First-principles data

Task: estimate the HSE06 hybrid DFT result for a Ga vacancy near the interface of pseudomorphic Al0.25Ga0.75N on GaN(0001) (4.2 Å into the GaN from interface 2, the N face, (000-1), of GaN against Al0.25Ga0.75N, at a site bonded to 4 N) (remark: one site in one model; a metastable level; the defect moves or rebonds away from this site; a broken-symmetry spin state; this method missed its lab check).
Answer: transition level above valence band of GaN (+2/+1) 0.94 eV, transition level below conduction band of GaN (+2/+1) 2.27 eV, transition level above valence band of Al0.25Ga0.75N (+2/+1) 1.12 eV and transition level below conduction band of Al0.25Ga0.75N (+2/+1) 2.60 eV

Q: What does LAK on r²SCAN geometries give for a Zn atom (bonded to 4 O; 3.82 Å from the defect) at an O vacancy with one H 4.2 Å away (charge -1; as H on metal; the missing O was bonded to 1 Ga and 3 Zn; the metals nearest to the vacant site are Zn at 1.4 Å, Zn at 1.4 Å, Zn at 1.6 Å, Zn at 3.4 Å and Zn at 3.4 Å) in amorphous InGaZnO_x (In/Ga/Zn molar ratio 1/3/6) (remark: such values missed their lab check; a learned potential made the glass; metals trap two of the electrons, and in HSE06 such forms are almost never as stable as charge +1)?
A: The quadrupole coupling C_Q of ⁶⁷Zn is -15.9 MHz.

Task: estimate the r²SCAN+rVV10//rev-vdW-DF2 result for the reaction AlH3(N(CH3)3)* → AlH3* + N(CH3)3* on Mo(110) precovered with 8.0 Cl per nm² (1.12 nm² cell) (remark: the same calculation in rev-vdW-DF2 missed its lab check on clean surfaces' barriers; the barrier may be too high, as the path starts above the reactants' lowest state; the layer rearranges into a higher form than its reference, and a lower one may exist; only an estimate, as no saddle converged).
Answer: energy of the transition state relative to the gas-phase reactant 0.38 eV

Task: estimate the DD-r²SCAN result for Te on O's site in bixbyite In2O3 (space group Ia-3) (net spin 1 μB at charge +3 and 0 μB at charge +2, in a metastable form at charge +3) (remark: it has rearranged away from the named sites; one charge is never the lowest (negative U); one vibration describes it poorly; the host also self-traps holes; such barriers missed their lab check, and real ones can be far lower).
Answer: Marcus capture barrier (hole capture at charge +2) 0.00 eV

Task: estimate the HSE06 hybrid DFT result for Pt_Si near the Si3N4/Si(001) interface (depth in Si = 3.9 Å, relative to interface 1) (remark: one site in one model).
Answer: transition level above valence band of Si (+1/0) 0.02 eV and transition level above valence band of Si (0/-1) 0.91 eV

Q: What does r²SCAN-D4//ωB97X-D3(BJ) give for the encounter complex of IrCl3 and CH3CH(CH3)OH in the gas-phase protolysis yielding Ir(CH3CH(CH3)O)Cl2 and HCl (triplet electronic state) (remark: not checked against measurements; strong spin-orbit coupling is left out)?
A: The enthalpy at 298 K relative to the separated reactants is -128.7 kJ/mol.

Task: estimate the optB88-vdW//rev-vdW-DF2 result for the reaction Si3H8* → SiH3SiH2* + SiH3* on Si-terminated TaSi2(10-12) precovered with 7.9 CH3 per nm² (1.53 nm² cell) (remark: the same calculation in rev-vdW-DF2 missed its lab check on clean surfaces' barriers; the layer has a lower arrangement that the search missed; the surface itself rearranges; counts from the reactant's rearranged layer; the top may be too high, as its layer is in a higher form than the reactant's; it binds differently on the clean surface; the clean surface's value is doubtful; further bonds break past the saddle).
Answer: energy of the transition state less that on the clean surface, both relative to the gas 1.63 eV

Q: What does rev-vdW-DF2 give for AlCl3(ads) on AlCl-precovered Ir(111) with an AlCl areal density of 4.8 × 10^14 cm⁻² (supercell area of 1.03 nm²) (remark: an adsorbed state may be short-lived)?
A: The shortest bond from adsorbate Al to surface Ir is 2.46 Å, the shortest bond from adsorbate Cl to surface Ir is 2.52 Å and the longest Al-Cl bond length within the adsorbate is 2.29 Å.

Q: What does DFT-LDA give for a perovskite cell of 8 SrZrO3 units with co-substitution of 1 Zr by Zn and 2 Sr by La (lowest-energy configuration found, zero stress, space group P1, pseudocubic axes with a ≤ b ≤ c) (remark: not checked against measurements; the cell is polar, so this may be a frozen ferroelectric's response; includes local shifts around the defects)?
A: The ionic polarization from formal charges is 4.6 μC/cm².

Task: estimate the rev-vdW-DF2//r²SCAN+rVV10 result for the reaction CuCl* → Cu vacancy + CuCl(g) at a top Cu atom (originally bonded to 3 Br) on CuBr (110) surface (1.78 nm² supercell) (remark: not checked against measurements; the whole slab distorted, so it may not be the real surface).
Answer: desorption energy of the etch product 2.50 eV

Task: estimate the LC-ωPBE-D3(BJ)/SMD//B3LYP-D4 result for Si-H bond oxidation by H2O2 in aqueous solution (Si cluster model SiH(SiH3)(OH)-H) (extra explicit H2O: 3, etchant: 1 mol/L, path: alternative to lowest found, mechanism: multistep oxidation) (remark: this method missed its lab check).
Answer: Gibbs energy barrier at 25 °C (largest rise from the reactants or any minimum reached first) 151.2 kJ/mol

Task: estimate the binary-encounter-Bethe (BEB) theory on Hartree-Fock orbitals with an ωB97M-V threshold result for gaseous Ti(CH2Ph)Cl3 (name: (benzyl)trichlorotitanium) (remark: not checked against measurements).
Answer: total electron-impact ionization cross section at 70 eV 26.2 Å², total electron-impact ionization cross section at 100 eV 25.5 Å², total electron-impact ionization cross section at 200 eV 20.2 Å², total electron-impact ionization cross section at 500 eV 11.9 Å² and total electron-impact ionization cross section at 1000 eV 7.19 Å²

Q: What does PBEsol on rescaled r²SCAN geometries give for N migration by the interstitial mechanism in Ni2Al3 (space group P-3m1) (remark: not checked against measurements; the lowest interstitial has a host atom off its site, which may take a high barrier to reach; in the undisturbed crystal it would dissolve less, bind to vacancies more strongly and perhaps move faster; the barrier within one plane is at rougher settings; one hop wasn't confirmed by a DFT saddle, so a barrier may be higher; reaching this path from the most stable site may cost more)?
A: The migration barrier for diffusion within the (001) plane (without zero-point energy) is 0.62 eV and the migration barrier for diffusion within the (001) plane (with zero-point energy from r2SCAN) is 0.60 eV.

Task: estimate the ωB97M-V/SMD//B3LYP-D4 result for Si-H bond oxidation by HOCl in aqueous solution (Si cluster model SiH(SiH3)2-H) (one-step oxidation, [etchant] = 1 M, 3 extra explicit H2O) (remark: this method missed its lab check; only the oxidant's O transfer was searched, and its Cl transfer may be much faster).
Answer: gas-phase electronic part of the Gibbs energy barrier at 25 °C 143.0 kJ/mol, continuum solvation part of the Gibbs energy barrier at 25 °C -47.3 kJ/mol, zero-point part of the Gibbs energy barrier at 25 °C -2.7 kJ/mol and thermal enthalpy part of the Gibbs energy barrier at 25 °C 2.1 kJ/mol

Task: estimate the harmonic transition-state theory on rev-vdW-DF2 result for the reaction CH3OH* → CH2OH* + H* on Rh(111) precovered with 1.3 acac per nm² (1.57 nm² cell, acac: acetylacetonate) (remark: this method missed its lab check on clean surfaces' barriers; any barrier to entering the layer is left out).
Answer: log10 of the reaction probability per collision from the gas (300 °C, if the layer doesn't block it) -2.1

Task: estimate the HSE06 hybrid DFT result for an N dangling bond (backed by two Si) with added OH near the interface of Si4O5N2 on Si(001) (4.5 Å into the a-Si4O5N2 from interface 2) (remark: one site in one model; shallow levels aren't counted; a lower structure may be missing).
Answer: stable charge across the gap of Si 0.00 e

Task: estimate the r²SCAN on r²SCAN+rVV10 geometries result for a surface O atom (bonded to 3 Cu, and to Si of the adsorbate; level with the adsorbate-free surface's top heavy atom) beside reacted SiH2Cl2 (split into ClH2Si (on Cu and O) and Cl (on Cu)) on clean Cu2O(111) (adsorbed at an areal density of 0.81/nm²) (remark: another termination may be more stable; the surface is metastable, as it has a lower form; includes a rearrangement of the slab; other products may be lower).
Answer: Bader charge of O (ground state) -1.42 e and Bader charge of O (with the core hole, counting its charge) -0.90 e

Task: estimate the r²SCAN (VASP) result for Zn on Ag's site at the coherent twin boundary on (111) in Ag (space group Fm-3m) (remark: not checked against measurements).
Answer: segregation energy (on the site nearest the fault plane, negative if bound) -0.011 eV

Task: estimate the r²SCAN-D4/SMD//B3LYP-D4 with 12 explicit outer waters result for the aqueous ionization of [Pb(C2H7O7P2)(H2O)4]⁺ to [Pb(C2H6O7P2)(H2O)3] and H⁺ accompanied by H2O loss (ligand, in any protonation state: 1-hydroxyethane-1,1-diphosphonate) (remark: the same calculation in ωB97M-V/SMD missed its lab check; the method's mean absolute error on like measurements is 2.6 log units).
Answer: pKa at 25 °C 0.3

Task: estimate the LAK with a full core hole on r²SCAN geometries result for an O atom (neighbours In at 2.12 Å (which has 4 O), In at 2.13 Å (4 O), In at 2.28 Å (6 O), In at 2.40 Å (6 O); 2.31 Å from the defect) at an O vacancy (charge +2; the missing O was bonded to 2 In and 2 Zn; nearest metals Zn at 2.1 Å, In at 2.2 Å, In at 2.4 Å, Zn at 3.1 Å and In at 3.8 Å) in amorphous InGaZnO_x (In/Ga/Zn molar ratio 3/1/1) (1 eV broadening, energies calibrated against the measured ZnO peak) (remark: not checked against measurements; a learned potential made the glass).
Answer: peak cross-section of the O K-edge absorption (1st of 2 peaks) 1.07 Mb and peak cross-section of the O K-edge absorption (2nd of 2 peaks) 0.68 Mb

Q: What does HSE06+D3(BJ) give for an O vacancy with added N near the interface of amorphous HfO2 on monolayer MoS2 (1.1 Å into the amorphous HfO2 from interface 1) (remark: one site in one model; the defect moves or rebonds away from this site; a lower structure may be missing; not checked against measurements)?
A: The passivation reaction energy (negative if exothermic) exchanging atoms with N2 molecules (Fermi level at mid-gap of monolayer MoS2) is 2.57 eV and the passivation reaction energy (negative if exothermic) from NH3, releasing 3/2 H2 (Fermi level at mid-gap of monolayer MoS2) is 3.69 eV.

Q: What does r2SCAN meta-GGA give for an O atom (bonded to 4 In; 2.56 Å from the defect) at an O vacancy holding one H (charge -1; as H on metal; the missing O was bonded to 4 In; nearest metals In at 2.0 Å, In at 2.0 Å, In at 2.5 Å, In at 2.5 Å and Zn at 3.4 Å) in amorphous InGaZnO_x (In/Ga/Zn molar ratio 10/1/1) (remark: not checked against measurements; a learned potential made the glass; it may ionize in a larger cell; metals trap two of the electrons, and in HSE06 such forms are almost never as stable as charge +1; without the cell's charged background, about 0.2 eV higher per unit of positive charge; with the core hole its sign may differ)?
A: The initial-state O 1s binding-energy shift (relative to its element's mean in the defect-free film) is 0.26 eV and the initial-state O 1s binding-energy shift (relative to the same atom without the defect) is 0.09 eV.

Q: What does transition-state theory on r²SCAN+rVV10 give for the reaction Si-O + HCl → Si-Cl + H-O of one molecule with one Si-O bond in Si4O5N2 (amorphous) (at one Si–O–Si bridge of 94° chosen for a low-energy transition state and product, scissile bond 1.64 Å, 3 O and 1 N around the attacked Si, 2 Si around the leaving O) (remark: not checked against measurements; a learned potential made the glass; no tunnelling or back reaction)?
A: The log10 of the prefactor in s⁻¹ (including the zero-point term, 25 °C) is 11.6, the log10 of the rate constant in s⁻¹ (once the molecule is beside the bond, 400 °C) is 7.8, the log10 of the rate per bond in s⁻¹ (in equilibrium with the gas at 1 bar, 400 °C) is 4.5, the log10 of the prefactor in s⁻¹ (including the zero-point term, 400 °C) is 11.7, the log10 of the rate constant in s⁻¹ (once the molecule is beside the bond, 900 °C) is 9.5 and the log10 of the rate per bond in s⁻¹ (in equilibrium with the gas at 1 bar, 900 °C) is 4.9.

Q: What does PBEsol on r²SCAN geometries give for an extra Co atom in amorphous La2Hf2O7 (charge +2, mean over cells) (remark: not checked against measurements; a learned potential made the glass)?
A: The barrier to migrate 10 Å from its lowest site is 1.82 eV.

Task: estimate the LAK on r²SCAN geometries result for an In atom (bonded to 5 O; 2.15 Å from the defect) at an O vacancy with one H 3.7 Å away (charge -1; as H on metal; the missing O was bonded to 1 In, 1 Ga and 1 Zn; the metals nearest to the vacant site are In at 2.2 Å, In at 2.6 Å, Ga at 3.3 Å, Zn at 3.6 Å and Ga at 3.8 Å) in amorphous In-Ga-Zn oxide (In:Ga:Zn = 2:1:1) (remark: such values missed their lab check, which had only other elements; a learned potential made the glass; it may ionize in a larger cell; metals trap two of the electrons, and in HSE06 such forms are almost never as stable as charge +1; includes a lasting rearrangement of the glass).
Answer: quadrupole coupling C_Q of ¹¹⁵In 298 MHz

Q: What does HSE06 hybrid DFT give for interstitial C near the interface of amorphous Al2O3 on amorphous InGaZn4O7 (1.8 Å into the amorphous InGaZn4O7 from interface 1, bonded to 3 O at charge +4, bonded to 1 O + 2 Zn at charge 0) (remark: one site in one model; not converged with the cell's size; its depth differs with its charge; this method missed its lab check)?
A: The effective correlation energy U (charge +3) is -1.55 eV and the effective correlation energy U (charge +2) is 2.35 eV.

Q: What does r2SCAN meta-GGA give for Pd (palladium) (space group Fm-3m, cubic) ([100] tensile deformation with full transverse and shear relaxation) (remark: a lower, probably false magnetic state was set aside; past the first instability in r2SCAN)?
A: The transverse strain (along [010], at 37.5% tensile strain) is -7.0 %, the transverse strain (along [010], at 40% tensile strain) is -7.2 %, the transverse strain (along [010], at 42.5% tensile strain) is -7.3 % and the transverse strain (along [010], at 45% tensile strain) is -7.4 %.

Q: What does r²SCAN-D4/SMD//B3LYP-D4 give for H3PO4 attack on cluster-modeled low-k organosilicate (Si(CH3)(OH)2-OSiH3) in water with Si-O bond rupture (A-type (associative) path, +1 explicit H2O, 1 M etchant) (remark: this method missed its lab check; the change with temperature is unreliable)?
A: The log10 of the Eyring rate per bond in s⁻¹ (80 °C, 1 mol/L of etchant) is -1.6 and the log10 of the Eyring rate per bond in s⁻¹ (160 °C, 1 mol/L of etchant) is -0.7.

Q: What does r²SCAN+rVV10 give for a single Hf adatom on bare CoSi2(111), ending in a Si-Co-Si trilayer (remark: this method missed its lab check on barriers)?
A: The hopping diffusion barrier in the easiest direction is 1.757 eV.

Q: What does HSE06 hybrid DFT give for a single O vacancy in the near-interface region of an amorphous SiO2/(-201)-oriented β-Ga2O3 structure (β-Ga2O3 side of interface 1, 1.7 Å deep, site bound to 3 Ga atoms) (remark: one site in one model; a metastable level; a nearby site is lower; a lower state of another sort isn't counted; not converged with the cell's size; this method missed its lab check; includes rebonding)?
A: The vertical level above valence band of β-Ga2O3 (charge +1 to +2) is 1.46 eV, the relaxation energy after the vertical transition (charge +1 to +2) is 1.69 eV and the mass-weighted displacement ΔQ between the charge states (+2/+1) is 8.7 amu^½ Å.

Task: estimate the PBEsol on r²SCAN geometries result for vacancy-mediated potassium diffusion in NbAl3 (niobium trialuminide) (space group I4/mmm, tetragonal) (on the Al sublattice, in a pair with one Al vacancy) (remark: the same calculation in r2SCAN missed its lab check; an upper bound).
Answer: activation energy of diffusion at a fixed vacancy concentration 1.53 eV

Task: estimate the HSE06 hybrid DFT result for V_O with 2 added H near the a-HfO2/a-SiO2 interface (1.2 Å into the a-HfO2 from interface 1) (remark: one site in one model; the passivant doesn't stay bonded at the defect).
Answer: net spin moment (charge state +3) 1 μB and largest Hirshfeld spin of one atom, on Hf (charge state +3) 0.41 μB